Computed values

crystal, space group, theory, result
Sr₂RuNbO₆, #14, r²SCAN+DMFT at 600 K, "magnetic ions' share of the states at the poorer edge of the gap by DMFT, taken as 0 if there is no gap or a wide band sets it 76 %"
MnCo₂Ir, #123, r²SCAN, largest atomic moment 3.58 μB; magnetisation 1.99 T; size of the spin polarisation at Fermi level 63 %; lead of parallel spins over the best other order 91 meV per magnetic atom